(110)-oriented intermetallic TaRh<sub>5</sub>Ga<sub>4</sub> surface [P4/mmm], t<sub>film</sub> = 4.1 Å | HSE06 | work function: 4.6 eV
In<sub>2</sub>NP [P3m1], sulfur atom occupying a nitrogen lattice site (SN) (site 1 of 3), 1 out of 9 | r2SCAN (remark: doubtful) | substitution energy: -2.0 eV
MgCd<sub>2</sub>ZnO<sub>4</sub> (magnesium cadmium zinc oxide) [C2/m], (010) surface, t<sub>film</sub> = 7.9 Å | r²SCAN+rVV10 | electron affinity: 4.6 eV
Al5PAsSb3 [R3m] | r2SCAN | lattice constant a: 4.197 Å | lattice constant c: 51.56 Å
HfZr<sub>3</sub>N<sub>2</sub> (hafnium zirconium nitride) [Cmmm], neutral nitrogen vacancy defect (VN) (site 3 of 3), 24-atom cell, chemical potentials of the pure elements | HSE06 (remark: doubtful: it includes the strain energy of another functional's geometry) | formation energy: 4.1 eV
Ti5Au2Al [I4/mmm], (100) surface, 8.0 Å film | HSE06 | density of states within about 0.2 eV of the Fermi level: 0.550 states/eV per atom
BaFeP (barium iron phosphide) [P4/nmm], neutral phosphorus vacancy defect (VP), 24-atom simulation cell | LDA | density of states within about 0.4 eV of the Fermi level: 0.874 states/eV per atom | spin polarisation near the Fermi level: -19.53 % | net spin moment of the cell: 4.55 μB | largest spin moment on one atom: 1.389 μB
VPt3, (001) film, about 9 Å thick ({0001} on the underlying hexagonal axes) | PBEsol | magnetic moment: 0.1 μB/atom
ScSnTe (scandium tin telluride) [P4/nmm], indium atom occupying a scandium lattice site (InSc), 1 out of 8 | r2SCAN | density of states within about 0.4 eV of the Fermi level: 0.478 states/eV per atom
Co<sub>6</sub>Mg<sub>3</sub>AlSi<sub>2</sub> (cobalt magnesium aluminum silicide) [Immm] | SevenNet-l3i5 (machine-learned potential) | shear modulus (Hill average): 46.17 GPa | Young's modulus (Hill average): 125.6 GPa | highest zone-centre vibration of the computed cell: 325.3 cm⁻¹ | energy of mixing from Co2MgSi and Co2MgAl in the Fm-3m structure: -20.20 meV/atom | Poisson's ratio (Hill average): 0.360 | longitudinal speed of sound in a polycrystal: 5.966 km/s
(0001)-oriented intermetallic Co<sub>3</sub>PtNi<sub>3</sub> surface [P6<sub>3</sub>/m], t<sub>film</sub> = 10.2 Å | r2SCAN | density of states within about 0.2 eV of the Fermi level: 0.989 states/eV per atom | spin polarisation near the Fermi level: -67.75 % | largest spin moment on one atom: 2.119 μB
Ga<sub>6</sub>N<sub>2</sub>As<sub>3</sub>Sb [Pmm2] | PBEsol | density of states within about 0.4 eV of the Fermi level: 0.096 states/eV per atom | shear modulus (Hill average): 45.18 GPa | Young's modulus (Hill average): 114.6 GPa | highest zone-centre vibration of the computed cell: 577.1 cm⁻¹ | Poisson's ratio (Hill average): 0.269 | longitudinal speed of sound in a polycrystal: 4.963 km/s
intermetallic Mg<sub>14</sub>InBi [P-6m2], lithium atom occupying a magnesium lattice site (LiMg) (next to 1 Bi, 1 In and 10 Mg), 1 out of 42 | GAM (remark: doubtful) | density of states within about 0.4 eV of the Fermi level: 0.440 states/eV per atom
ZrVTe<sub>4</sub> (zirconium vanadium telluride) [P2/m], atomically thin sheet, 2 ML | rVV10 | work function: 5.1 eV
HfTiGe2O8 [P2], neutral O vacancy (site 3 of 4), 24-atom cell | HSE06 | theoretical widest gap near the Fermi level: 3.198 eV | theoretical gap between filled and empty levels: 3.198 eV
NaRuBi<sub>2</sub>O<sub>6</sub> (sodium ruthenium bismuth oxide) [R3], neutral sodium interstitial (Na<sub>i</sub>), 30-atom cell, chemical potentials of the pure elements | r2SCAN | formation energy: -0.5 eV
Tl<sub>2</sub>HfSe<sub>3</sub> (thallium hafnium selenide) [P2<sub>1</sub>/m], (010) surface, t<sub>film</sub> = 7.9 Å | HISS | theoretical band gap: 2.9 eV
tetragonal SnAg<sub>2</sub>BeS<sub>4</sub> [I-4, No. 82] | PBEsol (remark: without LO-TO splitting) | highest zone-center phonon: 520 cm-1
B5N4P [I-4] | r2SCAN | lattice constant a: 6.046 Å | lattice constant c: 3.822 Å
LaGa2Si2 [P-3m1], As substituting for Si, 1 in 18 | PBEsol | substitution energy: -0.6 eV
(010)-oriented double perovskite Ca<sub>2</sub>AlTaO<sub>6</sub> surface, t<sub>film</sub> = 10.8 Å | r²SCAN+rVV10 | ionization potential: 6.2 eV
CuAgRhI<sub>6</sub> (copper silver rhodium iodide) [R3] | r²SCAN+SOC | density of states within about 0.4 eV of the Fermi level: 0.711 states/eV per atom
SrRu<sub>4</sub>Sb<sub>12</sub> (strontium ruthenium antimonide) [Im-3], gallium atom occupying an antimony lattice site (GaSb), 1 out of 24 | r2SCAN | density of states within about 0.4 eV of the Fermi level: 0.437 states/eV per atom
Sr5InAl8 [R-3m] | HSE06 | density of states within about 0.4 eV of the Fermi level: 0.368 states/eV per atom
MgCd<sub>2</sub>ZnTe<sub>3</sub>S [Cm] | r2SCAN | electron effective mass: 0.14 m_e
ZnGa4Al5 [P2/m], (110) surface, 4.1 Å film | HSEsol | density of states within about 0.2 eV of the Fermi level: 0.331 states/eV per atom
Yb<sub>2</sub>SnGe<sub>2</sub> (ytterbium tin germanide) [P4/mbm] | HSE06 | density of states within about 0.4 eV of the Fermi level: 0.354 states/eV per atom
K<sub>2</sub>Li<sub>2</sub>ThS<sub>4</sub> (potassium lithium thorium sulfide) [C2/m], calcium atom occupying a potassium lattice site (CaK), 1 out of 8 | r²SCAN+rVV10 (remark: doubtful: the moment doesn't fit the electron count, so bands are partly filled on this k-mesh) | net spin moment of the cell: 0.556 μB | largest spin moment on one atom: 0.097 μB
WMoSSe<sub>3</sub> [Pm] | PBEsol+DMFT | largest lasting moment of a d shell in the paramagnet: 0.000 μB | largest instantaneous moment of a d shell: 1.738 μB
intermetallic RhCoCuAl<sub>3</sub> [C2], nickel atom occupying a rhodium lattice site (NiRh), 1 out of 4 | optB88-vdW (remark: doubtful: it includes the strain energy of another functional's geometry) | substitution energy: 0.7 eV
Tb<sub>2</sub>BiO<sub>2</sub> (terbium bismuth oxide) [I4/mmm] | PBEsol | lattice constant a: 3.848 Å | lattice constant c: 13.23 Å | density: 9.473 g/cm³ | mean distance to the nearest neighbour: 2.477 Å | shortest distance between two atoms: 2.223 Å [experiment: a = 3.9, c = 13.326 Å (ThCr2Si2 type, polycrystal, powder XRD Rietveld)]
YHfIr2 [P4/mmm], (110) surface, 9.1 Å film | vdW-DF2 | surface energy: 1.2 J/m2